DFT results

According to transition-state theory on r2SCAN+rVV10, the etch step (*O)SiF3 + CF3(g) → *O• + SiF3(CF3)(g) (CF3• breaking the last Si-O back bond, from the Si side; once the site has reacted with 2 HF) on α-cristobalite SiO2(101) surface with a coverage of 4.9 F/nm² (1.63 nm² cell) (remark: this method missed its lab check on barriers; a lower path may exist; semilocal DFT tends to lower or remove radicals' barriers; the products lie above the transition state) has a decadic logarithm of the barrier-crossing frequency per vacant site in s⁻¹ from the gas at 1 Torr and 25 °C of -38.6, a decadic logarithm of the barrier-crossing frequency per vacant site in s⁻¹ from the gas at 1 Torr and 250 °C of -21.3, a decadic logarithm of the barrier-crossing frequency per vacant site in s⁻¹ from the gas at 1 Torr and 600 °C of -11.9, a decadic logarithm of the barrier-crossing rate constant in s⁻¹ from the adsorbed state at 25 °C of -30.3 and a decadic logarithm of the barrier-crossing rate constant in s⁻¹ from the adsorbed state at 250 °C of -12.2.

According to transition-state theory on HSE06-D3(BJ)//r2SCAN+rVV10, the reaction BCl3(g) → BCl2* + Cl* (dissociative adsorption) at the two atoms of one dimer (bare Ge and bare Ge) on otherwise Cl-covered Ge(001)-2×1 (2.56 nm² cell) (remark: r2SCAN+rVV10 missed its lab check on barriers; a barrierless path may exist) has a log10 of the number of barrier crossings per second per free site from the gas at 1 Torr, 500 °C of 4.3, a log k (base 10, s⁻¹) referenced to the adsorbed state, T = 300 °C of 10.9, a log k (base 10, s⁻¹) referenced to the adsorbed state, T = 400 °C of 11.0 and a log k (base 10, s⁻¹) referenced to the adsorbed state, T = 500 °C of 11.1.

According to transition-state theory on HSE06-D3(BJ)//r2SCAN+rVV10 with a ωB97M-V cluster correction, the etch step (*Ge)(*Si)SiCl2 + HCl(g) → (*Ge)SiCl3 + *SiH (HCl breaking the Si-Si back bond; once the site has reacted with 1 HCl) on dimerized Si0.5Ge0.5(100)-(2×1) with all dimer atoms singly capped by chlorine (1.22 nm² cell) (remark: r2SCAN+rVV10 missed its lab check on barriers; includes the strain of a crowded layer; one random arrangement of the alloy; other bonds change too) has a decadic logarithm of the barrier-crossing frequency per vacant site in s⁻¹ from the gas at 1 Torr and 25 °C of -28.5, a decadic logarithm of the barrier-crossing frequency per vacant site in s⁻¹ from the gas at 1 Torr and 250 °C of -15.2, a decadic logarithm of the barrier-crossing frequency per vacant site in s⁻¹ from the gas at 1 Torr and 600 °C of -8.0, a decadic logarithm of the barrier-crossing rate constant in s⁻¹ from the adsorbed state at 25 °C of -22.4 and a decadic logarithm of the barrier-crossing rate constant in s⁻¹ from the adsorbed state at 250 °C of -8.2.

According to transition-state theory on HSE06-D3(BJ)//r2SCAN+rVV10, the reaction GeH3CH3(g) → GeH2CH3* + H* (dissociative adsorption; GeH2CH3 goes to the Si rest atom and H to the Si adatom) at an adatom and the nearest rest atom (bare Si and bare Si) on clean Si(111)-2×2 with adatoms (1.54 nm² cell) (remark: r2SCAN+rVV10 missed its lab check on barriers) has a log10 of the number of barrier crossings per second per free site from the gas at 1 Torr, 400 °C of -0.4, a log10 of the number of barrier crossings per second per free site from the gas at 1 Torr, 600 °C of 0.3, a log10 of the number of barrier crossings per second per free site from the gas at 1 Torr, 800 °C of 0.7, a log10 of the number of barrier crossings per second per free site from the gas at 1 Torr, 1000 °C of 1.0, a log k (base 10, s⁻¹) referenced to the adsorbed state, T = 400 °C of 6.4 and a log k (base 10, s⁻¹) referenced to the adsorbed state, T = 600 °C of 7.6.

According to transition-state theory on r2SCAN+rVV10, the reaction PH3(g) + Cl* → PH2* + HCl(g) (exchange with a surface group; the molecule's H atom bonds to the surface group's Cl atom, and the rest of the molecule stays on the surface) at a surface Ga atom on otherwise clean GaAs(001) c(4×4)α (a neighbouring As bears H, the dimer is the middle one of its block, 1.28 nm² cell) (remark: not checked against measurements; the barrier may be largely the molecule's release from another site) has a log10 of the number of barrier crossings per second per free site from the gas at 1 Torr, 400 °C of -2.9, a log10 of the number of barrier crossings per second per free site from the gas at 1 Torr, 550 °C of -1.7, a log10 of the number of barrier crossings per second per free site from the gas at 1 Torr, 700 °C of -0.8, a log k (base 10, s⁻¹) referenced to the adsorbed state, T = 400 °C of 1.3, a log k (base 10, s⁻¹) referenced to the adsorbed state, T = 550 °C of 3.5 and a log k (base 10, s⁻¹) referenced to the adsorbed state, T = 700 °C of 5.0.

According to transition-state theory on ωB97M-V//r2SCAN+rVV10, the reaction (O)2Al(OiPr)* + H2O → (O)2Al(OH)* + iPrOH (co-reactant's ligand exchange; following O-H* + AlMe2(OiPr) → O-AlMe(OiPr)* + CH4 and then O-H* + O-AlMe(OiPr)* → (O)2Al(OiPr)* + CH4; the grafted Al is bonded to two O and one OH of the surface) on hydroxylated α-Al2O3(0001), with 15.3 bridging OH per nm² (1.37 nm² cell) (remark: r2SCAN+rVV10 missed its lab check on barriers; the products lie above the transition state) has a log10 of the number of barrier crossings per second per free site from the gas at 1 Torr, 100 °C of -0.1, a log10 of the number of barrier crossings per second per free site from the gas at 1 Torr, 200 °C of 0.3, a log10 of the number of barrier crossings per second per free site from the gas at 1 Torr, 300 °C of 0.5, a log10 of the number of barrier crossings per second per free site from the gas at 1 Torr, 400 °C of 0.8, a log k (base 10, s⁻¹) referenced to the adsorbed state, T = 100 °C of 1.8 and a log k (base 10, s⁻¹) referenced to the adsorbed state, T = 200 °C of 4.1.

According to transition-state theory on rev-vdW-DF2//r2SCAN+rVV10, the reaction C2H4(g) → C2H4* (addition to dangling bonds; one C atom bonds to each site) at the two atoms of one dimer (bare C and bare C) on otherwise H-covered diamond(001)-2×1 (1.01 nm² cell) (remark: r2SCAN+rVV10 missed its lab check on barriers) has a log10 of the number of barrier crossings per second per free site from the gas at 1 Torr, 700 °C of -5.6, a log10 of the number of barrier crossings per second per free site from the gas at 1 Torr, 900 °C of -4.3 and a log10 of the number of barrier crossings per second per free site from the gas at 1 Torr, 1100 °C of -3.3.

At the transition-state theory on HSE06-D3(BJ)//r2SCAN+rVV10 with a ωB97M-V cluster correction level, the reaction N-Ta(NH2)(NMe2)3* + NH3 → N-Ta(NH2)2(NMe2)2* + HNMe2 (co-reactant's ligand exchange; following N-H* + Ta(NMe2)5 → N-Ta(NMe2)4* + HNMe2 and then N-Ta(NMe2)4* + NH3 → N-Ta(NH2)(NMe2)3* + HNMe2; the grafted Ta is bonded to one NH of the surface) on β-Si3N4(0001) surface with 6.0 NH2/nm² and 6.0 NH/nm² (1.50 nm² cell) (remark: r2SCAN+rVV10 missed its lab check on barriers) shows a log10 of the number of barrier crossings per second per free site from the gas at 1 Torr and 100 °C of -4.0, a log10 of the number of barrier crossings per second per free site from the gas at 1 Torr and 200 °C of -2.8, a log10 of the number of barrier crossings per second per free site from the gas at 1 Torr and 300 °C of -2.0, a log10 of the number of barrier crossings per second per free site from the gas at 1 Torr and 400 °C of -1.4, a decadic logarithm of the unimolecular rate constant (s⁻¹) for reaction of the adsorbed complex at 100 °C of 2.3 and a decadic logarithm of the unimolecular rate constant (s⁻¹) for reaction of the adsorbed complex at 200 °C of 4.5.